Simulation summary

| crystal | space group | case | functional | surface energy [J/m2] |
|---|---|---|---|---|
| (011)-oriented orthorhombic KSCN surface | - | - | r²SCAN+rVV10 | 0.29 |
| MgCl6 | C2/m | (11-2) surface | r²SCAN+rVV10 | 0.21 |